DFT results

Task: estimate the PET-OMat-S (machine-learned potential) result for the (10-10) facet of hexagonal MgSc<sub>2</sub>B<sub>6</sub> in P6/mmm, #191 (slab thickness = 9.3 Å).
Answer: surface formation energy 2.79 J/m²

Q: What does HSE06 give for the (101) facet of tetragonal Ca<sub>5</sub>Zn<sub>4</sub>Ga in P4/mmm, #123 (slab thickness = 10.6 Å) (remark: doubtful: it includes the strain energy of another functional's geometry)?
A: The surface formation energy is 0.81 J/m².

Task: estimate the r²SCAN result for the (11-20) facet of hexagonal CaAuAs in P-6m2, #187 (slab thickness = 6.5 Å).
Answer: surface formation energy 0.83 J/m²

Task: estimate the r²SCAN result for the (11-20) surface of La2LuScO6 in P3m1 (7.4 Å film).
Answer: surface formation energy 0.94 J/m²

Task: estimate the HSE06 result for the (110) facet of tetragonal MgHfPt<sub>2</sub>Sb<sub>2</sub> in I-42d, #122 (slab thickness = 4.5 Å) (remark: doubtful: it includes the strain energy of another functional's geometry).
Answer: surface formation energy 1.26 J/m²

Task: estimate the vdW-DF-cx result for the (10-10) facet of hexagonal CaLa<sub>2</sub>Ag<sub>6</sub> in P6/mmm, #191 (slab thickness = 14.3 Å) (remark: doubtful: it includes the strain energy of another functional's geometry).
Answer: surface formation energy 1.27 J/m²

Q: What does HISS give for the (101) surface of Co5InAl4 in P4/mmm (11.1 Å film) (remark: doubtful: it includes the strain energy of another functional's geometry)?
A: The surface formation energy is 0.44 J/m².

Q: What does r²SCAN+SOC give for the (100) facet of tetragonal LaPtBN in P4/nmm, #129 (slab thickness = 9.5 Å) (remark: doubtful: it includes the strain energy of another functional's geometry)?
A: The surface formation energy is 1.71 J/m².

Q: What does r²SCAN+SOC give for the (001) facet of tetragonal La<sub>2</sub>Sb in P4/nmm, #129 (slab thickness = 9.0 Å) (remark: doubtful: it includes the strain energy of another functional's geometry)?
A: The surface formation energy is 0.69 J/m².

Q: What does HISS give for the (100) surface of Y4CSn2 in I4/mmm (4.7 Å film) (remark: doubtful: it includes the strain energy of another functional's geometry)?
A: The surface formation energy is 1.04 J/m².

Q: What does MACE-MPA-0+D3(BJ) (machine-learned potential) give for the (110) facet of cubic LiNbIrAl in F-43m, #216 (slab thickness = 8.6 Å)?
A: The surface formation energy is 2.53 J/m².

Q: What does PET-OMat-S (machine-learned potential) give for the (11-20) facet of rhombohedral Pd<sub>2</sub>NiSn<sub>4</sub> in R-3m, #166 (slab thickness = 10.5 Å)?
A: The surface formation energy is 0.73 J/m².

Task: estimate the HSE06 result for the (110) facet of tetragonal Sc<sub>3</sub>Zr in P4/mmm, #123 (slab thickness = 11.3 Å) (remark: doubtful: it includes the strain energy of another functional's geometry).
Answer: surface formation energy 1.24 J/m²

Task: estimate the PBEsol result for the (100) surface of Mg2Cd3S3Se2 in Imm2 (6.2 Å film).
Answer: surface formation energy 0.49 J/m²

Q: What does PBEsol give for the (100) facet of orthorhombic yttrium indium oxide (slab thickness = 5.8 Å)?
A: The surface formation energy is 1.28 J/m².

Task: estimate the SevenNet-0 (machine-learned potential) result for the (001) facet of tetragonal BaIr<sub>4</sub>Ge<sub>6</sub> in I-42m, #121 (slab thickness = 13.4 Å).
Answer: surface formation energy 0.65 J/m²